DFT results

crystal  space group  system  method  remark  result  experimental value
PdNiGe  Pmn21  -  MACE-MPA-0 (machine-learned potential)  -  shear modulus (Hill average) 25.82 GPa; Young's modulus (Hill average) 72.25 GPa; Poisson's ratio (Hill average) 0.399; longitudinal speed of sound in a polycrystal 4.011 km/s; transverse speed of sound in a polycrystal 1.643 km/s; elastic Debye temperature 231.1 K  -
Na2AgCu3Cl6  P31m  -  GGA-PBEsol  -  volume 22.2 Å³ per atom  -
yttrium niobate (YNbO4)  P2/c  -  MACE-MPA-0+D3(BJ) (machine-learned potential)  without LO-TO splitting  highest zone-center phonon 765 cm⁻¹  YNbO4 (M fergusonite (monoclinic), C2/c): highest zone-centre phonon = 832 cm⁻¹ (Raman-active modes only, Raman spectroscopy)
NbWGeSi3(010)  Amm2  9.2 Å thick layer  GGA-PBEsol  -  mean distance to the nearest neighbour 2.588 Å; distance between the film's outermost nuclei 7.375 Å; shortest distance between two atoms 2.495 Å  -
Hg2SSe  P3m1  -  PET-OMat-S (machine-learned potential)  -  volume 28.9 Å³ per atom  -
Sn3GeTe2S2Se4  -  two-dimensional (2D) nanosheet  GGA-PBEsol  doubtful  work function 5.12 eV  -
fluorite-type CoSi2  Fm-3m  (111) surface, 15.3 Å film  r²SCAN  -  density of states within about 0.2 eV of the Fermi level 0.444 states/eV per atom  -
R8 silicon(11-20)  R-3  H-terminated 7.0 Å slab  GGA-PBEsol  -  electron affinity 3.62 eV  -